Fe5ZnO8 (F-43m) was studied in DFT (PBE), where its cell parameter a equals 8.463 Å, its ρ<sub>calc</sub> equals 5.178 g/cm^3 and its mean nearest-neighbour distance equals 1.964 Å.
MnCoNi<sub>6</sub> (Pmm2) was studied in MACE-MPA-0 (machine-learned potential), where its compression modulus equals 186 GPa.